We ran r²SCAN on an O atom (bonded to 1 In and 3 Zn; 2.78 Å from the defect) at interstitial H (charge -1; as H on metal; nearest metals Zn at 1.6 Å, Zn at 1.7 Å, In at 2.7 Å, Zn at 2.7 Å and In at 2.8 Å) in amorphous In-Zn oxide (In:Zn = 1:3) (remark: such values missed their lab check; a learned potential made the glass; usually not the lowest form at this charge) and found that its ¹⁷O C_Q is -3.33 MHz and its electric field gradient asymmetry parameter is 0.47. When an O atom (bonded to 2 In and 2 Ga; 3.29 Å from the defect) at interstitial H (charge +1; as a hydroxyl; nearest metals Ga at 2.5 Å, Ga at 2.7 Å, In at 2.7 Å, In at 2.7 Å and Ga at 2.8 Å) in amorphous indium gallium oxide with an atomic In:Ga ratio of 1:1 is calculated with r²SCAN (remark: such values missed their lab check; a learned potential made the glass; the sign means little, as η is near 1), the ¹⁷O C_Q is -2.27 MHz and the electric field gradient asymmetry parameter is 0.95. We ran LAK on r²SCAN geometries on an O atom (bonded to 4 In; to 3 In without the defect; 2.64 Å from the defect) at an O vacancy holding two H (charge 0; as two H on metals; the missing O was bonded to 4 In; nearest metals In at 2.1 Å, In at 2.2 Å, In at 2.3 Å, In at 2.3 Å and In at 3.4 Å) in amorphous In-Ga-Zn oxide (In:Ga:Zn = 10:1:1) (remark: such values missed their lab check; a learned potential made the glass) and found that its ¹⁷O C_Q is 2.09 MHz. When an O atom (bonded to 2 In, 1 Ga and 1 Zn; 3.00 Å from the defect) at an O vacancy holding two H (charge 0; as two H on metals; the missing O was bonded to 1 Ga and 3 Zn; nearest metals Zn at 1.7 Å, Zn at 1.9 Å, Zn at 1.9 Å, Ga at 2.4 Å and In at 3.5 Å) in amorphous indium gallium zinc oxide with an atomic ratio of In:Ga:Zn = 1:2:1 is calculated with LAK on r²SCAN geometries (remark: such values missed their lab check; a learned potential made the glass; includes a lasting rearrangement of the glass), the ¹⁷O C_Q is 2.71 MHz. When an O atom (bonded to 3 In; 1.64 Å from the defect) at interstitial H (charge -1; as a hydroxyl; nearest metals In at 2.6 Å, In at 2.7 Å, In at 2.8 Å, In at 2.9 Å and In at 2.9 Å) in amorphous indium zinc oxide with an atomic In:Zn ratio of 5:1 is calculated with LAK on r²SCAN geometries (remark: such values missed their lab check; a learned potential made the glass; it may ionize in a larger cell; metals trap two of the electrons, and in HSE06 such forms are almost never as stable as charge +1; includes a lasting rearrangement of the glass), the ¹⁷O C_Q is 2.84 MHz. When an O atom (bonded to 1 In, 1 Ga and 2 Zn; 2.68 Å from the defect) at an O vacancy holding two H (charge 0; as two H on metals; the missing O was bonded to 1 In, 1 Ga and 1 Zn; nearest metals Zn at 1.9 Å, Ga at 1.9 Å, In at 2.3 Å, Zn at 3.4 Å and Zn at 3.5 Å) in amorphous indium gallium zinc oxide with an atomic ratio of In:Ga:Zn = 5:1:6 is calculated with r²SCAN (remark: such values missed their lab check; a learned potential made the glass), the ¹⁷O C_Q is 2.83 MHz and the electric field gradient asymmetry parameter is 0.78. When an O atom (bonded to 2 In and 2 Zn; 3.91 Å from the defect) at an O vacancy (charge 0; the missing O was bonded to 1 In and 3 Zn; nearest metals In at 1.3 Å, Zn at 1.7 Å, Zn at 2.4 Å, Zn at 2.6 Å and Zn at 3.5 Å) in amorphous indium zinc oxide with an atomic In:Zn ratio of 1:2 is calculated with HSE06 on r²SCAN geometries (remark: such values missed their lab check; a learned potential made the glass), the ¹⁷O C_Q is 3.83 MHz. We ran HSE06 on r²SCAN geometries on an O atom (bonded to 3 Ga; 3.79 Å from the defect) at an O vacancy (charge +2; the missing O was bonded to 4 Ga; nearest metals Ga at 2.1 Å, Ga at 2.1 Å, Ga at 2.1 Å, Ga at 2.2 Å and Ga at 3.3 Å) in amorphous In-Ga oxide (In:Ga = 1:2) (remark: such values missed their lab check; a learned potential made the glass) and found that its ¹⁷O C_Q is 6.17 MHz. We ran HSE06 on r²SCAN geometries on an O atom (bonded to 1 In, 1 Ga and 2 Zn at 1.81 to 2.59 Å) in amorphous indium gallium zinc oxide with an atomic ratio of In:Ga:Zn = 1:1:4 (defect-free, quenched sample 2) (remark: such values missed their lab check; a learned potential made the glass) and found that its ¹⁷O C_Q is 2.18 MHz. When an O atom (bonded to 1 In, 2 Ga and 1 Zn at 1.86 to 2.23 Å) in amorphous InGaZnO4 generated with a cooling rate of 3 K/ps (defect-free, quenched sample 7) is calculated with r²SCAN with semicore states (remark: such values missed their lab check; a learned potential made the glass; the sign means little, as η is near 1), the ¹⁷O C_Q is 3.13 MHz. When an O atom (bonded to 3 In and 1 Zn; 2.72 Å from the defect) at an O vacancy (charge +2; the missing O was bonded to 1 In and 3 Zn; nearest metals Zn at 2.2 Å, In at 2.3 Å, Zn at 2.5 Å, Zn at 2.5 Å and Zn at 3.4 Å) in amorphous indium gallium zinc oxide with an atomic ratio of In:Ga:Zn = 3:1:2 is calculated with r²SCAN (remark: such values missed their lab check; a learned potential made the glass), the ¹⁷O C_Q is -4.24 MHz and the electric field gradient asymmetry parameter is 0.59. We ran HSE06 on r²SCAN geometries on an O atom (bonded to 1 In, 1 Ga and 1 Zn; 2.68 Å from the defect) at an O vacancy holding one H (charge -1; as H on metal; the missing O was bonded to 1 Ga and 2 Zn; nearest metals Zn at 1.6 Å, Zn at 1.9 Å, Ga at 2.0 Å, Zn at 2.9 Å and Ga at 3.3 Å) in amorphous indium gallium zinc oxide with an atomic ratio of In:Ga:Zn = 1:1:2 (remark: such values missed their lab check; a learned potential made the glass; it may ionize in a larger cell; metals trap two of the electrons, and in HSE06 such forms are almost never as stable as charge +1) and found that its ¹⁷O C_Q is 5.08 MHz. When an O atom (bonded to 1 Ga and 2 Zn; 2.92 Å from the defect) at an O vacancy (charge 0; the missing O was bonded to 2 Ga and 1 Zn; nearest metals Ga at 1.5 Å, Ga at 1.6 Å, Zn at 2.0 Å, Zn at 2.7 Å and Zn at 3.6 Å) in amorphous Ga-Zn oxide (Ga:Zn = 1:2) is calculated with LAK on r²SCAN geometries (remark: such values missed their lab check; a learned potential made the glass), the ¹⁷O C_Q is 5.01 MHz. When an O atom (bonded to 1 In, 1 Ga and 1 Zn; 3.53 Å from the defect) at an O vacancy holding one H (charge -1; as H on metal; the missing O was bonded to 1 In, 1 Ga and 1 Zn; nearest metals In at 2.2 Å, In at 2.6 Å, Ga at 3.3 Å, Zn at 3.6 Å and Ga at 3.8 Å) in amorphous indium gallium zinc oxide with an atomic ratio of In:Ga:Zn = 2:1:1 is calculated with r²SCAN (remark: such values missed their lab check; a learned potential made the glass; it may ionize in a larger cell; metals trap two of the electrons, and in HSE06 such forms are almost never as stable as charge +1; includes a lasting rearrangement of the glass), the ¹⁷O C_Q is 4.28 MHz and the electric field gradient asymmetry parameter is 0.57. When an O atom (bonded to 3 In and 1 Ga; 2.82 Å from the defect) at an O vacancy (charge 0; the missing O was bonded to 3 In and 1 Ga; nearest metals In at 1.9 Å, In at 2.2 Å, In at 2.5 Å, Ga at 3.1 Å and Ga at 3.5 Å) in amorphous indium gallium oxide with an atomic In:Ga ratio of 3:1 is calculated with LAK on r²SCAN geometries (remark: such values missed their lab check; a learned potential made the glass; it may ionize in a larger cell; includes a lasting rearrangement of the glass), the ¹⁷O C_Q is -2.63 MHz. When an O atom (bonded to 3 In and 1 Ga; 2.90 Å from the defect) at interstitial H (charge -1; as a hydroxyl; nearest metals Ga at 2.3 Å, In at 2.5 Å, In at 2.5 Å, In at 2.8 Å and Ga at 2.9 Å) in amorphous indium gallium zinc oxide with an atomic ratio of In:Ga:Zn = 3:1:1 is calculated with r²SCAN (remark: such values missed their lab check; a learned potential made the glass; it may ionize in a larger cell; metals trap two of the electrons, and in HSE06 such forms are almost never as stable as charge +1; includes a lasting rearrangement of the glass; the sign means little, as η is near 1), the ¹⁷O C_Q is -1.34 MHz and the electric field gradient asymmetry parameter is 0.97. We ran r²SCAN on an O atom (bonded to 1 Ga and 3 Zn at 1.91 to 2.11 Å) in amorphous indium gallium zinc oxide with an atomic ratio of In:Ga:Zn = 1:3:6 (defect-free, quenched sample 4) (remark: such values missed their lab check; a learned potential made the glass) and found that its ¹⁷O C_Q is -2.79 MHz and its electric field gradient asymmetry parameter is 0.75. When an O atom (of a hydroxyl; neighbours Zn at 2.08 Å (which has 5 O), In at 2.29 Å (4 O); H at 0.967 Å; 0.97 Å from the defect) at interstitial H (charge -1; as a hydroxyl; nearest metals Zn at 2.5 Å, In at 2.7 Å, Ga at 2.7 Å, Ga at 2.9 Å and Ga at 3.0 Å) in amorphous indium gallium zinc oxide with an atomic ratio of In:Ga:Zn = 2:1:2 is calculated with r²SCAN (remark: such values missed their lab check; a learned potential made the glass; it may ionize in a larger cell; metals trap two of the electrons, and in HSE06 such forms are almost never as stable as charge +1; includes a lasting rearrangement of the glass), the ¹⁷O C_Q is -6.88 MHz and the electric field gradient asymmetry parameter is 0.30. We ran r²SCAN on an O atom (bonded to 2 In and 1 Ga at 1.86 to 2.18 Å) in amorphous In-Ga-Zn oxide (In:Ga:Zn = 4:2:3) (defect-free, quenched sample 5) (remark: such values missed their lab check; a learned potential made the glass; the sign means little, as η is near 1) and found that its ¹⁷O C_Q is 2.31 MHz and its electric field gradient asymmetry parameter is 0.94. When an O atom (bonded to 2 In and 1 Ga; 2.73 Å from the defect) at an O vacancy holding one H (charge -1; as H on metal; the missing O was bonded to 3 Ga; nearest metals Ga at 1.8 Å, Ga at 1.9 Å, Ga at 2.2 Å, Ga at 3.3 Å and Ga at 3.9 Å) in amorphous indium gallium oxide with an atomic In:Ga ratio of 1:5 is calculated with r²SCAN (remark: such values missed their lab check; a learned potential made the glass; metals trap two of the electrons, and in HSE06 such forms are almost never as stable as charge +1), the ¹⁷O C_Q is 5.74 MHz and the electric field gradient asymmetry parameter is 0.54. We ran LAK on r²SCAN geometries on an O atom (bonded to 1 In and 2 Ga at 1.79 to 2.30 Å) in amorphous indium gallium zinc oxide with an atomic ratio of In:Ga:Zn = 1:3:2 (defect-free, quenched sample 7) (remark: such values missed their lab check; a learned potential made the glass) and found that its ¹⁷O C_Q is 5.41 MHz. When an O atom (bonded to 1 Ga and 2 Zn at 1.81 to 1.92 Å) in amorphous gallium zinc oxide with an atomic Ga:Zn ratio of 1:1 (defect-free, quenched sample 2) is calculated with LAK on r²SCAN geometries (remark: such values missed their lab check; a learned potential made the glass; the sign means little, as η is near 1), the ¹⁷O C_Q is 4.15 MHz. We ran r²SCAN on an O atom (bonded to 3 Ga; 2.68 Å from the defect) at interstitial H (charge -1; as H on metal; nearest metals Ga at 1.5 Å, Ga at 2.9 Å, Ga at 2.9 Å, Ga at 3.0 Å and Ga at 3.0 Å) in non-crystalline Ga2O3 (remark: such values missed their lab check; a learned potential made the glass; usually not the lowest form at this charge; includes a lasting rearrangement of the glass) and found that its ¹⁷O C_Q is 5.68 MHz and its electric field gradient asymmetry parameter is 0.28. We ran HSE06 on r²SCAN geometries on an O atom (bonded to 2 Ga and 1 Zn; 3.70 Å from the defect) at interstitial H (charge +1; as a hydroxyl; nearest metals Ga at 2.5 Å, Zn at 2.5 Å, In at 3.0 Å, Ga at 3.4 Å and In at 3.4 Å) in amorphous indium gallium zinc oxide with an atomic ratio of In:Ga:Zn = 1:4:1 (remark: such values missed their lab check; a learned potential made the glass) and found that its ¹⁷O C_Q is 5.14 MHz.